Calculated properties

compound, space group, case, functional, remark, enthalpy relative to the R-3m structure [meV/atom]
TiSe2, P6_3mc, at 4 GPa, LDA, doubtful: it includes the strain energy of another functional's geometry, -58.65
Se, C2/m, at 8 GPa, r2SCAN+D3(BJ), "doubtful: the k-mesh, or the interpolation on it, may be too coarse", 14.09